Calculated properties

Task: estimate the dielectric-dependent r²SCAN hybrid on r²SCAN geometries result for Sn on Si's site at the Si core of the basal 90° Shockley partial in SiC [P63mc] (4H polytype, Burgers vector 1/3⟨1-100⟩, line along ⟨11-20⟩, glide plane (0001), core structure: glide set, with the single-period reconstruction, one defect per 12.3 Å of line) (remark: the same calculation in r2SCAN missed its lab check in Si).
Answer: defect–dislocation binding energy for q = 0, positive for attraction 0.83 eV

Q: What does HSE06 on r²SCAN geometries give for Rh on Si's site at the 90° Shockley partial in Si [Fd-3m] (Burgers vector 1/6⟨112⟩, line along ⟨110⟩, glide plane (111), core structure: glide set, with the single-period reconstruction, one defect per 15.4 Å of line) (remark: the same calculation in r2SCAN missed its lab check)?
A: The binding energy to the dislocation (positive = attractive) for a mid-gap Fermi level, charge state -1 at the core and +1 in the bulk is 1.46 eV, the defect–dislocation binding energy for q = 0, positive for attraction is 1.23 eV and the defect–dislocation binding energy for q = -1, positive for attraction is 1.77 eV.